First-principles data

Calculations on the reaction CH3CH2I* → C2H5* + I* on Mo(110) precovered with 2.3 acac per nm² (1.75 nm² cell, acac: acetylacetonate) with r2SCAN+rVV10//rev-vdW-DF2 (remark: the same calculation in rev-vdW-DF2 missed its lab check on clean surfaces' barriers; the layer has a lower arrangement that the search missed; any barrier to entering the layer is left out) yield a transition-state energy relative to the gas-phase reactant of -0.43 eV.
Calculations on CH₃CH(CH₃)OH* → CH₃CH(CH₂)OH* + H* on Rh(111) precovered with 6.0 Cl/nm² (1.01 nm² cell) with optB88-vdW//rev-vdW-DF2 (remark: the same calculation in rev-vdW-DF2 missed its lab check on clean surfaces' barriers; any barrier to entering the layer is left out) yield a transition-state energy relative to the gas-phase reactant of -0.08 eV.